Calculated properties

## tetragonal Hf2Ta2Rh (#139), (103) facet
r2SCAN meta-GGA results
specific surface energy: 2.2 J/m^2

## C14 TiZn2 (#194), (11-22) facet
r2SCAN meta-GGA results
specific surface energy: 1.7 J/m^2

## SrY2O4 (Pnma), (001) surface
r2SCAN meta-GGA results
specific surface energy: 1.0 J/m^2

## orthorhombic Co5Ga6 (#71), (123) facet
r2SCAN meta-GGA results
specific surface energy: 1.5 J/m^2

## LiNbO3-type ZnSnO3 (R3c), (11-23) surface
r2SCAN meta-GGA results
remark: may be polar
specific surface energy: 1.7 J/m^2

## orthorhombic Sc4CS2 (#65), (201) facet
r2SCAN meta-GGA results
specific surface energy: 0.8 J/m^2

## monoclinic Tl5NdS4 (#12), (001) facet
r2SCAN meta-GGA results
specific surface energy: 0.1 J/m^2

## MnP-type NiGe, (001) facet, without spin polarization
r2SCAN+rVV10 results
specific surface energy: 1.7 J/m^2

## YMgAg (P-62m), (21-30) surface
r2SCAN meta-GGA results
specific surface energy: 1.1 J/m^2

## tetragonal BiSc2O2 (#139), (102) facet
r2SCAN+rVV10 results
specific surface energy: 1.0 J/m^2

## Ag2Se3 (Fdd2), (010) surface
r2SCAN+rVV10 results
specific surface energy: 0.3 J/m^2

## tetragonal Pr2Pt2In (#127), (201) facet
DFT (PBEsol) results
specific surface energy: 1.0 J/m^2

## hexagonal Dy2Sc (#194), (10-12) facet
r2SCAN+rVV10 results
specific surface energy: 1.3 J/m^2

## hexagonal Hf2GaN (#194), (10-11) facet
r2SCAN+rVV10 results
specific surface energy: 2.1 J/m^2

## monoclinic InGa2AlO6 (#15), (22-1) facet
r2SCAN meta-GGA results
specific surface energy: 1.2 J/m^2

## rhombohedral Ti3ON (#161), (10-14) facet
r2SCAN meta-GGA results
specific surface energy: 2.2 J/m^2

## trirutile CuTa2O6, (210) facet
r2SCAN meta-GGA results
remark: may be polar
specific surface energy: 1.1 J/m^2

## monoclinic S2N2 (#14), (011) facet
r2SCAN+rVV10 results
specific surface energy: 0.2 J/m^2

## cubic ScMg2Zn (#216), (100) facet
r2SCAN meta-GGA results
specific surface energy: 1.1 J/m^2

## TbPd2Cu3 (P6/mmm), (11-20) surface
r2SCAN meta-GGA results
specific surface energy: 1.6 J/m^2

## orthorhombic YCrO3, (121) facet
r2SCAN meta-GGA results
specific surface energy: 1.7 J/m^2

## angelellite (Fe4O3(AsO4)2) (#2), (001) facet
r2SCAN+U results
specific surface energy: 0.9 J/m^2

## orthorhombic PbO2 (#62), (001) facet
r2SCAN meta-GGA results
specific surface energy: 0.6 J/m^2

## L12 NiPt3, (111) facet
r2SCAN meta-GGA results
specific surface energy: 1.7 J/m^2

## ilmenite-type NaNbO3, (10-17) facet
r2SCAN meta-GGA results
specific surface energy: 0.6 J/m^2

## Ta2WOs (Fm-3m), (110) surface
r2SCAN meta-GGA results
specific surface energy: 3.3 J/m^2

## hexagonal Nb2Fe3Co (#194), (20-23) facet
r2SCAN meta-GGA results
specific surface energy: 2.8 J/m^2

## tetragonal Hf4NiAs (#97), (332) facet, without spin polarization
r2SCAN meta-GGA results
specific surface energy: 2.0 J/m^2

## orthorhombic Dy3CuO (#63), (001) facet
r2SCAN meta-GGA results
specific surface energy: 1.2 J/m^2

## monoclinic Cu2SiSe3 (#9), (111) facet
r2SCAN+D4 results
remark: may be polar
specific surface energy: 0.6 J/m^2

## orthorhombic CaCd3O4 (#44), (010) facet
r2SCAN meta-GGA results
specific surface energy: 0.7 J/m^2

## cubic Zr3AlO (#221), (111) facet
r2SCAN meta-GGA results
specific surface energy: 1.5 J/m^2